formula & symmetry & system & theory & remark & result \\
\hline
the reaction MoCl5* → MoCl4* + Cl* on Mo/N-terminated β-Mo2N(001) & - & - & RPBE//rev-vdW-DF2 & this method puts whole depositions too far uphill & ΔE_rxn (species adsorbed separately) -0.75 eV \\
clean tungsten (110) surface & - & reaction MoO2(acac)2 → C10H13MoO6* + H* (by C-H scission; MoO2(acac)2 = bis(acetylacetonato)dioxomolybdenum), cell footprint 1.48 nm² & RPBE//r2SCAN+rVV10 & r2SCAN+rVV10 missed its lab check on barriers; other bonds change too & TS energy relative to separated reactants -2.04 eV; largest step barrier relative to a minimum on the path 0.31 eV \\
clean Ni(100) surface after uptake of 1.0 H atoms/nm² & - & simulation cell with a 0.96 nm² cross-section parallel to the surface & r2SCAN+rVV10 & - & Q_Bader (mean) of added H bound to 4 Ni -0.29 e; mean length of the H-Ni bonds formed by added H with Ni coordination number 4 1.840 Å \\
amorphous InGaZnO4 generated with a cooling rate of 270 K/ps & - & metal with a share of the trapped electrons at an O vacancy (charge 0) & LAK ΔSCF on r2SCAN geometries & not checked against measurements; a learned potential made the glass; some sites may ionize in a larger cell; some sites aren't minima in HSE06; some sites include a lasting rearrangement of the glass & Ga 2p core-level shift (CLS) averaged over 20 Ga sites and referenced to the mean Ga binding energy in the defect-free film -0.46 eV; lower end of the range of Ga 2p binding-energy shifts ΔEb at 20 Ga sites (zero at the Ga mean of the film without defects) -0.92 eV; Ga 2p core-level shift (CLS) from the mean Ga 2p BE of the defect-free film, maximum across the 20 sites that are Ga 0.07 eV; Ga 2p binding energy shift scatter (1σ, 20 sites where the selected atom is Ga) 0.27 eV; mean Ga 2p binding energy of the 16 sites bound to 3 O minus that of all Ga atoms in the defect-free film -0.51 eV; mean Ga 2p binding energy of the 4 sites bound to 4 O minus that of all Ga atoms in the defect-free film -0.24 eV \\
Si2N2O in non-crystalline form & - & reaction Si-N + H2 → Si-H + H-N of one molecule with one Si-N bond, for one typical Si–N bond of length 1.69 Å, Si bound to 1 O and 3 N, departing N bound to 3 Si, Si–N–Si angles of 90° and 156° to this bond & transition-state theory on r2SCAN+rVV10 & not checked against measurements; a learned potential made the glass; may be several orders of magnitude too high; the attacked bond doesn't fully break; no tunnelling or back reaction & log₁₀ k (k in s⁻¹, from the reactant complex, 25 °C) -29.4; log10 of the reaction rate per bond in s⁻¹ at 25 °C, in equilibrium with the gas at 1 bar -42.0 \\
RuCp2 adsorbed on Ru(0001) precovered with 1.9 (Cp) per nm² & - & 1.59 nm² cell & optB88-vdW//rev-vdW-DF2 & the same calculation in rev-vdW-DF2 missed its lab check on clean surfaces & adsorption energy ΔE_ads (exothermic negative) -0.81 eV \\
Cl transfer from adsorbed TiCl4 to the Si/Ti-terminated C54-TiSi2(131) surface (unit cell with a < b < c) to give TiCl3* and Cl* & - & - & harmonic transition-state theory on rev-vdW-DF2 & this method missed its lab check on barriers; the saddle has no imaginary mode on a rigid slab; it probably has a faster way to split & 200 °C forward rate constant, log10(k/s⁻¹) 11.3; 300 °C forward rate constant, log10(k/s⁻¹) 11.6; 400 °C forward rate constant, log10(k/s⁻¹) 11.7; log₁₀(k_−1/s⁻¹), reverse step, per site with θ = 1 for each reacting adsorbate, T = 300 °C 1.8; log₁₀ of the surface reaction probability per collision from the gas phase at 300 °C 0.0 \\
MoOBr2 adsorbed on Mo(110) & - & - & detailed balance with unit sticking on r2SCAN+rVV10//rev-vdW-DF2 & the same calculation in rev-vdW-DF2 missed its lab check on binding energies; some starts fell apart, so it may be short-lived & desorption rate constant at 200 °C, log10(k/s⁻¹) -39.8; desorption rate constant at 300 °C, log10(k/s⁻¹) -29.7; desorption rate constant at 400 °C, log10(k/s⁻¹) -22.6 \\
a-InGaZnO (In:Ga:Zn = 2:1:2) & - & H atom (of a hydroxyl; nearest O at 0.969 and 2.67 Å; its O has In at 2.16 Å (which has 6 O), In at 2.31 Å (6 O)) at interstitial H (charge +1; as a hydroxyl; nearest metals In at 2.6 Å, In at 2.7 Å, Zn at 2.7 Å, Zn at 2.8 Å and Zn at 3.0 Å) & HSE06 on r2SCAN geometries & such values missed their lab check, which had only other elements; a learned potential made the glass & ²H quadrupole coupling constant C_Q 0.300 MHz; asymmetry ηQ of the quadrupole coupling tensor 0.02 \\
aqueous oxidation of the Si-Si bond of SiF-Si across the dimer of a nine-atom cage cut from Si(100) and capped with H (a cluster model of silicon) by peracetic acid & - & extra explicit H2O: 3, etchant: 1 mol/L, reaction type: multistep oxidation & ωB97M-V/C-PCM//B3LYP-D4 & this method missed its lab check & ΔGRC relative to isolated reactants (T = 25 °C) 31.0 kJ/mol; ΔG_TS1 referenced to the separate reactants (Si–O bond making and H transfer, T = 25 °C) 77.3 kJ/mol; ΔG(INT) vs. separated reactants (adduct, 25 °C) 77.9 kJ/mol; Gibbs free energy change from the free reactants to the second transition state (Si–O bond forms as the Si–Si and O–O bonds break, with 2 hydrogen transfers) at 25 °C 85.4 kJ/mol; ΔG of the product complex vs. separated reactants (25 °C) -484.2 kJ/mol \\
ZrAl & Cmcm & interstitial Cl (Cl_i) & RPBE & not checked against measurements & ΔEf relative to the most stable Cl site (Zr-rich limit set by E_f = 0 for a native defect) 1.31 eV; ΔEf relative to the most stable Cl site (Al-rich limit set by E_f = 0 for a native defect) 0.13 eV; defect formation energy relative to the lowest-energy Cl site, with chemical potentials halfway between their extremes 0.72 eV \\
aqueous cleavage of the Ge-F bond of [GeF5-F]²⁻ by OH⁻ & - & reactants plus 3 explicit H2O, etchant conc. 1 M, dissociative mechanism & r2SCAN-D4/SMD//B3LYP-D4 & this method missed its lab check; continuum solvation is poor at so high a charge; rough, as its top isn't a saddle & Gibbs free energy barrier at 25 °C (largest rise from the reactants or any preceding minimum) 137.2 kJ/mol; log10 k (Eyring, per bond, k in s⁻¹, 25 °C, 1 M etchant) -11.2 \\